Calculations on a Zn atom (bonded to 5 O; 3.89 Å from the defect) at an O vacancy holding one H (charge +1; as H on metal; the missing O was bonded to 1 In, 1 Ga and 2 Zn; nearest metals Zn at 2.1 Å, Ga at 2.1 Å, In at 2.1 Å, Zn at 2.3 Å and Zn at 3.3 Å) in amorphous InGaZnO4 with LAK on r2SCAN geometries (remark: such values missed their lab check; a learned potential made the glass) yield a quadrupole coupling C_Q of ⁶⁷Zn of -17.1 MHz.